Calculations on SiHCl adsorbed on Co(0001) with rev-vdW-DF2 (remark: this method missed its lab check; some starts fell apart, so it may be short-lived) yield a ΔE_f (vs. SiH4(g), HCl(g), H2(g)) of -1.94 eV.
Calculations on a freestanding (111)-oriented film of cubic ZrO2 (P-43m, 5 cation layers thick) (at +1.5% biaxial strain, bare, held to its symmetry) with one-shot HSE06 on r²SCAN+rVV10 orbitals and geometries (remark: not checked against measurements; keeps its phase only while its symmetry is held; the k-mesh can miss a band edge) yield an IP (surface with the higher vacuum level) of 7.59 eV, an ionisation energy I measured to the lower of the slab's two vacuum levels of 7.51 eV, an electron affinity (E_vac − E_C), higher-E_vac face of 2.33 eV, a χ (surface with lower E_vac) of 2.24 eV and a computed band gap (counting any surface states) of 5.26 eV.
Calculations on a vacuum-separated Hf0.5Zr0.5O2 (101) slab containing 12 cation planes and constructed from the non-centrosymmetric orthorhombic structure (space group Pca2_1) (polarization along c, alternating Hf and Zr planes, 1 F⁻ adsorbed on the positive surface and as many O replaced by F on the negative surface per 37 Å² cell) with r²SCAN+rVV10 (remark: not checked against measurements; the k-mesh can miss a band edge) yield an electron affinity (EA) based on the bulk conduction band edge, on the face with positive polarisation charge of 2.51 eV and a bulk-referenced electron affinity (negative polarization face) of 2.80 eV.
With DD-r²SCAN, we obtain for iridium replacing gallium in CuAu-type In0.5Ga0.5As (total spin moment of 0 μB in the +2 charge state and 1 μB in the +1 charge state) (remark: such barriers missed their lab check, and real ones can be far lower) an E_b (Marcus), electron capture, q = +2 of 0.33 eV, a classical thermal barrier for hole capture from the 1D configuration-coordinate model, starting charge state +1 of 0.01 eV and an activation barrier for capture of a hole at charge +1, Marcus model of 0.01 eV.
With r²SCAN, we obtain for cubic titanium(III) nitride (TiN) in Fm-3m (stretched along [111] with all other stress components relaxed to a constant 8 GPa hydrostatic pressure, stress and strain in excess of their hydrostatic values) (remark: past the first instability in r2SCAN) a relative change in volume ΔV/V_0 under 35% tensile strain of 23.0 %, a relative change in volume ΔV/V_0 under 37.5% tensile strain of 24.9 %, a relative change in volume ΔV/V_0 under 40% tensile strain of 26.7 %, a relative change in volume ΔV/V_0 under 42.5% tensile strain of 28.3 %, a relative change in volume ΔV/V_0 under 45% tensile strain of 29.8 % and a relative change in volume ΔV/V_0 under 47.5% tensile strain of 30.3 %.
With r²SCAN + a Boltzmann size-effect model, we obtain for trigonal In3Pd2 in P-3m1 (single-crystalline, (0001) top surface, in-plane current with I ⟂ [11-20], specularity parameter p = 0 at all surfaces) (remark: not checked against measurements; its bulk resistivity comes from a calculation that missed its lab check) a ρ_film (5 nm, 295 K) of 17.4 micro-ohm cm, a ρ_film (10 nm, 295 K) of 12.6 micro-ohm cm and a ρ_film (20 nm, 295 K) of 10.0 micro-ohm cm.
Calculations on boron replacing arsenic in zinc-blende indium monoarsenide in F-43m (q = -2) with r²SCAN yield a shortest B–In distance around B (×4) of 2.28 angstrom.
With r²SCAN+rVV10, we obtain for Al3/Al(111) (lowest total energy among the structures sampled, no cluster-surface reaction) (remark: this method missed its lab check) a per-atom dissociation energy of the supported cluster into isolated adatoms of 0.36 eV, a dissociation energy for loss of one atom as an isolated adatom of 0.68 eV, an energy per atom relative to the bulk metal of 0.51 eV and a binding energy per atom relative to free atoms (positive = bound) of 3.23 eV.